Crystal	System	Functional	Remark	ΔEB(O 1s) relative to the O average in the defect-free film (mean of 15 sites) [eV]	O 1s chemical shift with respect to the average O 1s binding energy in the defect-free film, lowest of 15 sites [eV]	ΔBE(O 1s) relative to the O mean in the defect-free film (max of 15 sites) [eV]	1σ scatter in ΔEB(O 1s) over 15 sites [eV]
amorphous form of InGaZnO4	O atom (of those within 4 Å) whose 1s level changes most at an O vacancy holding two H (charge 0)	r2SCAN ΔSCF	not checked against measurements; a learned potential made the glass; some sites aren't minima in HSE06; some sites include a lasting rearrangement of the glass	-0.14	-0.77	1.21	0.56